DFT results

| crystal | case | method | remark | result |
|---|---|---|---|---|
| RhCl(CO)2* → RhCl(CO)* + CO* on the (110) face of RhAl, Al/Rh-terminated, with 5.9 CH3 nm⁻² preadsorbed | 1.01 nm² cell | harmonic transition-state theory on rev-vdW-DF2 | this method missed its lab check on clean surfaces' barriers; it may split as it lands; may be too fast, as any rise to the separated fragments isn't counted | decadic logarithm of the forward rate coefficient in s⁻¹ at 200 °C 9.3; decadic logarithm of the forward rate coefficient in s⁻¹ at 300 °C 9.9; decadic logarithm of the forward rate coefficient in s⁻¹ at 400 °C 10.3 |
| SiH2Br2* → SiHBr2* + H* on the Si-terminated Mo5Si3(110) surface | - | harmonic transition-state theory on RPBE//rev-vdW-DF2 | it probably has a faster way to split; no saddle was found on the path | decadic logarithm of the forward rate coefficient in s⁻¹ at 200 °C 12.9; decadic logarithm of the forward rate coefficient in s⁻¹ at 300 °C 13.0; decadic logarithm of the forward rate coefficient in s⁻¹ at 400 °C 13.0; 300 °C reverse rate constant per site at unit coverages, log10(k/s⁻¹) 6.3; common logarithm of the reaction probability per molecule striking the surface from the gas at 300 °C -0.2 |
| reaction Mo(CH3NCH2)(N(CH3)2)* → Mo(N(CH3)2)* + CH3NCH2* on Mo/Si-terminated tetragonal MoSi2(110) | - | harmonic transition-state theory on optB88-vdW//rev-vdW-DF2 | the same calculation in rev-vdW-DF2 missed its lab check on barriers; the saddle has no imaginary mode on a rigid slab; a much lower path may exist | decadic logarithm of the forward rate coefficient in s⁻¹ at 200 °C -1.9; decadic logarithm of the forward rate coefficient in s⁻¹ at 300 °C 0.8; decadic logarithm of the forward rate coefficient in s⁻¹ at 400 °C 2.7; 300 °C reverse rate constant per site at unit coverages, log10(k/s⁻¹) 5.0 |
| the reaction MoBr4* + Si* → MoBr3* + SiBr* on Si-terminated Mo3Si(110) precovered with 8.9 Si per nm² | 1.35 nm² cell | harmonic transition-state theory on optB88-vdW//rev-vdW-DF2 | the same calculation in rev-vdW-DF2 missed its lab check on clean surfaces' barriers; an adsorbed state may be short-lived; only an estimate, as no saddle converged; may be too fast, as any rise to the separated fragments isn't counted | 200 °C forward rate constant per site at unit coverages, log10(k/s⁻¹) 6.1; 300 °C forward rate constant per site at unit coverages, log10(k/s⁻¹) 7.2; 400 °C forward rate constant per site at unit coverages, log10(k/s⁻¹) 8.1 |
| the reaction RuCl2(CO)3* + H* → RuCl(CO)3* + HCl* on Ru(0001) | - | harmonic transition-state theory on r2SCAN+rVV10//rev-vdW-DF2 | the same calculation in rev-vdW-DF2 missed its lab check on barriers; the path's real top is probably higher; only an estimate, as no saddle converged | 200 °C forward rate constant per site at unit coverages, log10(k/s⁻¹) -7.4; 300 °C forward rate constant per site at unit coverages, log10(k/s⁻¹) -3.8; 400 °C forward rate constant per site at unit coverages, log10(k/s⁻¹) -1.3 |
| the reaction Co(CO)4* → Co(CO)3* + CO* on Si-terminated CoSi2(111) precovered with 8.1 Cl per nm² | 1.12 nm² cell | harmonic transition-state theory on RPBE//rev-vdW-DF2 | the surface itself rearranges; may be too fast, as any rise to the separated fragments isn't counted; the reactant is unbound in this method, so this means little | decadic logarithm of the forward rate coefficient in s⁻¹ at 200 °C -0.8; decadic logarithm of the forward rate coefficient in s⁻¹ at 300 °C 1.7; decadic logarithm of the forward rate coefficient in s⁻¹ at 400 °C 3.5 |
| IrF6* → IrF5* + F* on Ir(211) precovered with 7.3 O/nm² | 1.09 nm² cell | harmonic transition-state theory on optB88-vdW//rev-vdW-DF2 | the same calculation in rev-vdW-DF2 missed its lab check on clean surfaces' barriers; the layer rearranges into a higher form than its reference, and a lower one may exist; may be too fast, as any rise to the separated fragments isn't counted | decadic logarithm of the forward rate coefficient in s⁻¹ at 200 °C 2.5; decadic logarithm of the forward rate coefficient in s⁻¹ at 300 °C 4.3; decadic logarithm of the forward rate coefficient in s⁻¹ at 400 °C 5.5 |
| the reaction SiH3N(CH3)2* → SiH2N(CH3)2* + H* on Si-terminated PtSi(011) (axes b < a < c) precovered with 3.8 PF3 per nm² | 1.58 nm² cell | harmonic transition-state theory on rev-vdW-DF2 | this method missed its lab check on clean surfaces' barriers; the layer rearranges into a lower form than its reference; counts from the reactant's rearranged layer; may be too fast, as any rise to the separated fragments isn't counted | decadic logarithm of the forward rate coefficient in s⁻¹ at 200 °C 4.0; decadic logarithm of the forward rate coefficient in s⁻¹ at 300 °C 5.4; decadic logarithm of the forward rate coefficient in s⁻¹ at 400 °C 6.4 |
| Co(CH2CHCH2)(CO)3* → Co(CH2CHCH2)(CO)2* + CO* on the (100) face of CoSi, Co/Si-terminated, with 6.4 Cl nm⁻² preadsorbed | 1.56 nm² cell | harmonic transition-state theory on r2SCAN+rVV10//rev-vdW-DF2 | the same calculation in rev-vdW-DF2 missed its lab check on clean surfaces' barriers; the surface itself rearranges; the energy of spin polarization is rev-vdW-DF2's; the layer rearranges into a higher form than its reference, and a lower one may exist; the barrier may be too high, as the path starts above the reactants' lowest state; the saddle has no imaginary mode on a rigid slab; the slab's lower magnetic state isn't used; may be too fast, as any rise to the separated fragments isn't counted | decadic logarithm of the forward rate coefficient in s⁻¹ at 200 °C 1.5; decadic logarithm of the forward rate coefficient in s⁻¹ at 300 °C 3.6; decadic logarithm of the forward rate coefficient in s⁻¹ at 400 °C 5.0 |
| reaction Mo(PhEt)2* → Mo(PhEt)* + PhEt* on Mo(110) precovered with 4.6 O per nm² | 1.75 nm² cell, PhEt: ethylbenzene | harmonic transition-state theory on r2SCAN+rVV10//rev-vdW-DF2 | the same calculation in rev-vdW-DF2 missed its lab check on clean surfaces' barriers; the path may rise further; only an estimate, as no saddle converged; may be too fast, as any rise to the separated fragments isn't counted | decadic logarithm of the forward rate coefficient in s⁻¹ at 200 °C 3.3; decadic logarithm of the forward rate coefficient in s⁻¹ at 300 °C 4.8; decadic logarithm of the forward rate coefficient in s⁻¹ at 400 °C 5.9 |
| the reaction CH2CH* → CH2* + CH* on Al/Cu-terminated θ-CuAl2(101) | - | harmonic transition-state theory on r2SCAN+rVV10//rev-vdW-DF2 | the same calculation in rev-vdW-DF2 missed its lab check on barriers; the barrier may be too low, as DFT didn't follow the whole path | decadic logarithm of the forward rate coefficient in s⁻¹ at 200 °C -1.1; decadic logarithm of the forward rate coefficient in s⁻¹ at 300 °C 1.3; decadic logarithm of the forward rate coefficient in s⁻¹ at 400 °C 3.0; 300 °C reverse rate constant per site at unit coverages, log10(k/s⁻¹) 6.6 |
| Ni(CH2CHCH2)2* dissociation to Ni(CH2CHCH2)* and CH2CHCH2* on Si-precovered, Si-terminated NiSi2(111) (15.6 added atoms/nm²) | 1.15 nm² cell | harmonic transition-state theory on r2SCAN+rVV10//rev-vdW-DF2 | the same calculation in rev-vdW-DF2 missed its lab check on clean surfaces' barriers; may be too fast, as any rise to the separated fragments isn't counted | decadic logarithm of the forward rate coefficient in s⁻¹ at 200 °C 12.1; decadic logarithm of the forward rate coefficient in s⁻¹ at 300 °C 12.3; decadic logarithm of the forward rate coefficient in s⁻¹ at 400 °C 12.4; common logarithm of the reaction probability per molecule striking the surface from the gas at 300 °C 0.0 |
| CH3CH2CH3* → CH3CH2CH2* + H* on the Al-terminated NiAl(100) surface | - | harmonic transition-state theory on RPBE//rev-vdW-DF2 | the reactant is unbound in this method, so this means little | decadic logarithm of the forward rate coefficient in s⁻¹ at 200 °C 1.2; decadic logarithm of the forward rate coefficient in s⁻¹ at 300 °C 3.0; decadic logarithm of the forward rate coefficient in s⁻¹ at 400 °C 4.3 |
| splitting of surface-bound BOC(CH3)(CHC(CH3)(O)) into surface-bound acac and one B adatom on the (111) face of Pt | acac: acetylacetonate | harmonic transition-state theory on optB88-vdW//rev-vdW-DF2 | the same calculation in rev-vdW-DF2 missed its lab check on barriers | decadic logarithm of the forward rate coefficient in s⁻¹ at 200 °C -3.3; decadic logarithm of the forward rate coefficient in s⁻¹ at 300 °C -0.3; decadic logarithm of the forward rate coefficient in s⁻¹ at 400 °C 1.8; 300 °C reverse rate constant per site at unit coverages, log10(k/s⁻¹) 12.2 |
| the reaction Al(N(CH3)2)I2* → Al(N(CH3)2)I* + I* on Al/Cu-terminated η2-CuAl(001) (axes b < c < a) | - | harmonic transition-state theory on RPBE//rev-vdW-DF2 | - | decadic logarithm of the forward rate coefficient in s⁻¹ at 200 °C 9.4; decadic logarithm of the forward rate coefficient in s⁻¹ at 300 °C 10.0; decadic logarithm of the forward rate coefficient in s⁻¹ at 400 °C 10.4; 300 °C reverse rate constant per site at unit coverages, log10(k/s⁻¹) 8.0; common logarithm of the reaction probability per molecule striking the surface from the gas at 300 °C 0.0 |
| surface step CHCCH(O)CHCCH* + O* → CHCCHCH(O)CC* + OH* on the (100) face of rhodium | - | harmonic transition-state theory on RPBE//rev-vdW-DF2 | - | 200 °C forward rate constant per site at unit coverages, log10(k/s⁻¹) -2.1; 300 °C forward rate constant per site at unit coverages, log10(k/s⁻¹) 0.4; 400 °C forward rate constant per site at unit coverages, log10(k/s⁻¹) 2.2; 300 °C reverse rate constant per site at unit coverages, log10(k/s⁻¹) 1.6 |